a-InGaZnO4 cooled at a rate of 270 × 10¹² K/s, O atom (neighbours Ga at 1.88 Å (which has 3 O), Zn at 2.07 Å (4 O), In at 2.34 Å (6 O), In at 2.39 Å (5 O); 2.88 Å from the defect) at an O vacancy holding one H (charge +1; as H on metal; the missing O was bonded to 1 In and 2 Ga; nearest metals Ga at 1.8 Å, Ga at 2.0 Å, In at 2.5 Å, In at 3.2 Å and Zn at 3.2 Å)
functional: LAK ΔSCF on r²SCAN geometries
remark: not checked against measurements; a learned potential made the glass; includes a lasting rearrangement of the glass; without the cell's charged background, about 0.2 eV higher per unit of positive charge
XPS chemical shift ΔE_b of the O 1s level relative to its mean in the defect-free film: 0.50 eV

sapphire (Al2O3), missing O atom complexed with O-site N (v(O)–N(O)), charge -1, atom: O with 4 Al at 1.83 to 2.02 Å, 2.6 Å from the defect
functional: PBEsol ΔSCF on r²SCAN geometries
remark: such values missed their lab check
ΔBE(O 1s) vs. defect-free bulk: -0.65 eV

α-cristobalite SiO2(101) with 4.9 single silanols per nm², O atom (in a molecule with no bond to the surface; bonded to C; accepting 2 H bonds from O) of intact adsorbed CF3COOH, coverage 0.61 per nm²
functional: HSE06 ΔSCF on r²SCAN+rVV10 geometries
remark: not checked against measurements
O 1s binding energy minus that of O bonded to C in gaseous CF3COOH: -0.59 eV

amorphous Al2O3 on amorphous SiO2, O atom (bonded to 1 Si at 1.66 Å and 2 Al at 1.90 to 1.92 Å; 2.4 Å from the defect's centre; 0.2 Å into the amorphous SiO2 from the interface) at an O vacancy (charge 0; 1.2 Å into the amorphous Al2O3 from the interface) in a stack
functional: r²SCAN ΔSCF on HSE06 geometries
remark: atoms' shifts narrowly missed their lab check; one small model of the interface
O 1s chemical shift relative to the same atom in the absence of the defect: -0.02 eV

HfO2(-111) (monoclinic, fluorinated, F coverage 18.3 nm⁻²), O atom (bonded to C, and to Hf of the surface; accepting an H bond from O) of intact adsorbed hexafluoroacetylacetone (enol), surface coverage 0.76 nm⁻²
functional: r²SCAN ΔSCF on r²SCAN+rVV10 geometries
remark: not checked against measurements; the surface is metastable, as it has a lower form; a bond of the surface opens
core-level O 1s binding-energy shift (relative to O bonded to C in gaseous Hhfac): 0.19 eV
initial-state part of the O 1s shift (relative to O bonded to C in gaseous Hhfac): 1.41 eV
final-state (screening) part of the O 1s shift (relative to O bonded to C in gaseous Hhfac): -1.22 eV

bare, unpassivated (110) RuAl, O atom (in C6H15O3Si; bonded to C and Si, and to Ru of the surface) of reacted Si(OEt)4 (split into C6H15O3Si (on Al and Ru) and C2H5O (on Al and Ru)), surface coverage 1.00 nm⁻²
functional: RPBE ΔSCF on r²SCAN+rVV10 geometries
remark: not checked against measurements; other products may be lower
core-level O 1s binding-energy shift (relative to O bonded to C and Si in gaseous Si(OEt)4, after adding the adsorbate-free surface's work function): -0.70 eV

a-In–Ga–Zn–O with cation ratio In:Ga:Zn = 1:3:2, O atom (neighbours Ga at 1.82 Å (which has 4 O), Ga at 1.83 Å (4 O), Zn at 2.11 Å (4 O)), defect-free quenched configuration #2
functional: LAK ΔSCF on r²SCAN geometries
remark: not checked against measurements; a learned potential made the glass
XPS chemical shift ΔE_b of the O 1s level relative to its mean in the defect-free film: -0.01 eV

a-In–Ga–Zn–O with cation ratio In:Ga:Zn = 4:2:3, O atom (neighbours Zn at 2.02 Å (which has 4 O), Zn at 2.05 Å (4 O), Zn at 2.11 Å (4 O), In at 2.13 Å (5 O); 2.62 Å from the defect) at an O vacancy (charge 0; the missing O was bonded to 2 In, 1 Ga and 1 Zn; nearest metals In at 1.7 Å, Zn at 1.9 Å, In at 2.5 Å, Ga at 2.6 Å and Zn at 3.5 Å)
functional: LAK ΔSCF on r²SCAN geometries
remark: not checked against measurements; a learned potential made the glass; it may ionize in a larger cell
XPS chemical shift ΔE_b of the O 1s level relative to its mean in the defect-free film: -0.54 eV

amorphous In-Zn mixed oxide with a molar In-to-Zn ratio of 1:3, O atom (neighbours Zn at 2.08 Å (which has 4 O), Zn at 2.14 Å (4 O), In at 2.14 Å (5 O), Zn at 2.18 Å (5 O), In at 2.21 Å (4 O); 2.56 Å from the defect) at an O vacancy holding one H (charge +1; as H on metal; the missing O was bonded to 2 In and 2 Zn; nearest metals Zn at 1.8 Å, In at 2.2 Å, In at 2.4 Å, Zn at 2.6 Å and Zn at 3.0 Å)
functional: r²SCAN ΔSCF
remark: not checked against measurements; a learned potential made the glass; without the cell's charged background, about 0.2 eV higher per unit of positive charge
XPS chemical shift ΔE_b of the O 1s level relative to its mean in the defect-free film: 0.54 eV

monoclinic HfO2(010) between TiN(001) electrodes with 3.7 more O per nm², O atom (bonded to 2 Hf at 2.08 to 2.14 Å and 1 Ti at 2.08 Å; 2.5 Å from the defect's centre; 2.0 Å into the monoclinic HfO2(010) from the electrode's outer plane) at an O vacancy (2.0 Å into the monoclinic HfO2(010) from the electrode's outer plane) in a stack
functional: r²SCAN ΔSCF
remark: atoms' shifts narrowly missed their lab check; one small model of the interface; a lower structure may be missing
O 1s chemical shift relative to the same atom in the absence of the defect: 0.12 eV

SiO2-covered Si(001), O atom (bonded to 3 Si at 1.76 to 1.85 Å; 1.8 Å from the defect's centre; 4.3 Å into the amorphous SiO2 from the interface) at a Si dangling bond (backed by three O) (charge +1; 3.4 Å into the amorphous SiO2 from the interface) in a stack
functional: HSE06 ΔSCF
remark: atoms' shifts narrowly missed their lab check; one small model of the interface
ΔE_B(O 1s) referenced to the average line position inside the a-SiO2 layer without the defect: 2.76 eV

amorphous Ga-Zn mixed oxide with a molar Ga-to-Zn ratio of 1:1, O atom (of those within 4 Å) whose 1s level changes most at an O vacancy holding one H (charge +1)
functional: HSE06 ΔSCF on r²SCAN geometries
remark: not checked against measurements; a learned potential made the glass; without the cell's charged background, about 0.2 eV higher per unit of positive charge; some sites include a lasting rearrangement of the glass
average O 1s binding energy shift of 6 sites with respect to the O average in the defect-free film: 0.36 eV
O 1s BE shift vs. the defect-free film's O mean (lowest of 6 sites): 0.07 eV
O 1s BE shift vs. the defect-free film's O mean (highest of 6 sites): 0.84 eV

Ga2O3 (amorphous), O atom (of a hydroxyl; neighbours Ga at 1.89 Å (which has 4 O), Ga at 1.99 Å (5 O); H at 0.985 Å; 0.98 Å from the defect) at interstitial H (charge +1; as a hydroxyl; nearest metals Ga at 2.4 Å, Ga at 2.5 Å, Ga at 2.8 Å, Ga at 3.3 Å and Ga at 3.3 Å)
functional: HSE06 ΔSCF on r²SCAN geometries
remark: a learned potential made the glass; includes a lasting rearrangement of the glass; without the cell's charged background, about 0.2 eV higher per unit of positive charge
XPS chemical shift ΔE_b of the O 1s level relative to its mean in the defect-free film: 1.22 eV

amorphous In-Ga-Zn oxide (In:Ga:Zn = 1:1:2), O atom (of a hydroxyl; neighbours Ga at 2.04 Å (which has 5 O), Zn at 2.12 Å (4 O), Zn at 2.16 Å (4 O); H at 0.969 Å; 0.97 Å from the defect) at interstitial H (charge -1; as a hydroxyl; nearest metals Ga at 2.3 Å, Zn at 2.4 Å, Zn at 2.5 Å, Zn at 2.5 Å and In at 3.1 Å)
functional: r²SCAN ΔSCF
remark: a learned potential made the glass; it may ionize in a larger cell; metals trap two of the electrons, and in HSE06 such forms are almost never as stable as charge +1; without the cell's charged background, about 0.2 eV higher per unit of positive charge
XPS chemical shift ΔE_b of the O 1s level relative to its mean in the defect-free film: 1.87 eV

a-In–Ga–Zn–O with cation ratio In:Ga:Zn = 2:1:2, O atom (neighbours Ga at 1.82 Å (which has 4 O), Zn at 1.88 Å (4 O), In at 2.13 Å (6 O)), defect-free quenched configuration #2
functional: HSE06 ΔSCF on r²SCAN geometries
remark: not checked against measurements; a learned potential made the glass
XPS chemical shift ΔE_b of the O 1s level relative to its mean in the defect-free film: 0.33 eV

amorphous In-Zn mixed oxide with a molar In-to-Zn ratio of 1:2, O atom (neighbours Zn at 1.94 Å (which has 4 O), Zn at 1.97 Å (3 O), Zn at 2.07 Å (4 O), Zn at 2.17 Å (5 O); 2.73 Å from the defect) at an O vacancy (charge +2; the missing O was bonded to 1 In and 3 Zn; nearest metals Zn at 2.0 Å, Zn at 2.2 Å, In at 2.4 Å, Zn at 2.7 Å and Zn at 3.3 Å)
functional: r²SCAN ΔSCF
remark: not checked against measurements; a learned potential made the glass; includes a lasting rearrangement of the glass; without the cell's charged background, about 0.2 eV higher per unit of positive charge
XPS chemical shift ΔE_b of the O 1s level relative to its mean in the defect-free film: 0.12 eV

rutile SnO2, Sn-site Bi (Bi(Sn)), charge +1, atom: O with 2 Sn at 2.09 Å and 1 Bi at 2.10 Å, 2.1 Å from the defect
functional: PBEsol ΔSCF on r²SCAN geometries
remark: such values missed their lab check
ΔBE(O 1s) vs. defect-free bulk: 0.54 eV

nitrided SiO2 on the polar faces of 4H-SiC, added O atom (bonded to 1 C at 1.41 Å and 2 Si at 1.79 Å; 0.8 Å into the 4H-SiC from the interface at the C face (000-1) of 4H-SiC) at interstitial O (charge +1; spin moment 1 μB; 0.8 Å into the 4H-SiC from the interface at the C face (000-1) of 4H-SiC) in a stack
functional: r²SCAN ΔSCF on HSE06 geometries
remark: atoms' shifts narrowly missed their lab check; one small model of the interface; the mean of any spin-split line; a lower structure may be missing; includes this model's interface dipole
ΔE_B(O 1s) referenced to the average line position inside the a-SiO2 layer without the defect: 2.36 eV

amorphous La2O3 on an amorphous SiO2 substrate, O atom (bonded to 2 Si at 1.63 to 1.71 Å and 2 La at 2.85 to 3.13 Å; 1.2 Å into the amorphous SiO2 from the interface) in a stack
functional: r²SCAN ΔSCF on HSE06 geometries
remark: atoms' shifts narrowly missed their lab check; one small model of the interface; includes this model's interface dipole
O 1s BE shift (reference: mean peak position inside the amorphous La2O3 film): 3.55 eV

bare, unpassivated (110) GaAs, O atom (bonded to H and C, and to Ga of the surface) of intact adsorbed EtOH, surface coverage 0.74 nm⁻²
functional: HSE06 ΔSCF on r²SCAN+rVV10 geometries
remark: not checked against measurements
core-level O 1s binding-energy shift (relative to O bonded to H and C in gaseous EtOH): -0.36 eV